Calculated properties

| compound | space group | system | theory | work function Φ [eV] |
|---|---|---|---|---|
| V9NiO15 (01-2) surface | P-1 | - | r2SCAN | 3.93 |
| WTi2 (01-12) surface | P-3m1 | - | r2SCAN | 3.88 |
| CuZr2Sb3 (001) surface | P-4m2 | - | r2SCAN | 4.66 |
| GaNi6Fe5 (100) surface | Immm | - | r2SCAN | 4.60 |
| Mg6LaGe2 (112) surface | P4/mmm | - | r2SCAN | 3.90 |
| Cr2V2C3 (023) surface | Cmcm | - | r2SCAN | 4.09 |
| Zr3Hf6N (310) surface | Cmc2_1 | - | r2SCAN+rVV10 | 3.37 |
| Ag3(CO3)2 | P-1 | (110) surface | r2SCAN | 5.38 |
| Cr5Al2C3 | R-3m | (01-18) surface | r2SCAN | 4.19 |
| ZrWSi | Pnma | (101) surface | PBEsol | 3.76 |
| MgSi (10-2) surface | P2_1/m | - | r2SCAN | 3.06 |
| SnCu2TeS2 (310) surface | Cmc2_1 | - | r2SCAN | 5.13 |